DFT results

DFT (r2SCAN) gives the (100) surface of LaRu2GeSi (I4mm) (8.5 Å film) a workfunction of 4.1 eV.

B1WC gives the neutral Xe interstitial in orthorhombic BaPbO3 (30 atoms per supercell) (remark: doubtful) a calculated widest DOS gap near the Fermi level EF of 0.616 eV.

optB88-vdW gives cesium thallium iodide (Cs2Tl3I5) (C2/m, monoclinic) (remark: doubtful: it includes the strain energy of another functional's geometry) a ΔEf of -1.4 eV per atom.

HSEsol gives a neutral vacancy on the Al sublattice (next to 1 N) in Al3N2As (P6_3mc, hexagonal) (48 atoms per supercell) a D(E) averaged from about 0.4 eV below to about 0.4 eV above EF of 0.054 states/eV per atom.

hybrid DFT (HSE06) predicts that Na substituting for Hf in Hf2Ti2Al3 (Cmmm) (1 in 8) has an energy of substitution of 3.3 eV.

DFT-PBEsol gives the Ba-Pd-Ga compound BaPd2Ga (P6_3/mmc, hexagonal) an average volume per atom of 23 Å^3/atom.

PET-MAD-S 1.6 (machine-learned potential) predicts that a neutral vacancy on the Pt sublattice in barium platinum arsenide (BaPt2As2) (I4/mmm, tetragonal) (pure-element reservoirs, 25-atom supercell) has a defect formation enthalpy ΔHf of 1.3 eV.

EAM (force field) gives the (11-20) surface plane of Co-Ni-Cu compound Co2NiCu (R3m, rhombohedral) (t_film = 7.4 Å) a γ_surf of 2.1 J/m^2.